WTeO6 in Pmm2 was studied in PBEsol, where its density equals 6.180 g/cm³, its mean distance to the nearest neighbour equals 1.895 Å, its lattice constant a equals 3.799 Å, its lattice constant b equals 7.585 Å, its lattice constant c equals 3.799 Å and its mean distance from the Te site to its 5 nearest neighbours equals 1.900 Å.